Simulation summary

formula & symmetry & case & method & remark & result & experimental value \\
\hline
AlAsO$_{4}$ & I$\bar{4}$ & - & DFT-PBEsol & - & elastic modulus C$_{33}$ 46.13 GPa; elastic modulus C$_{44}$ 16.04 GPa; Poisson's ratio (Hill) 0.179; isotropic aggregate V$_{P}$ 4.034 km/s; polycrystalline shear wave velocity 2.522 km/s; Debye temperature from elastic constants 324.7 K & - \\
L21 AlRu$_{2}$Nb & - & +1% uniaxial strain along [111] & DFT-PBEsol & without LO-TO splitting & ω$_{max}$(Γ) 309 cm⁻¹ & - \\
ZnTe & Pmmn & - & hybrid DFT (HSE06) & - & calculated E$_{g}$^dir 2.149 eV & ZnTe (cubic, F-43m): band gap 2.2 eV (298 K) \\
TiCu$_{2}$As$_{2}$ & P$\bar{3}$m1 & - & DFT (LDA) & - & average volume per atom 15.2 Å³ per atom & - \\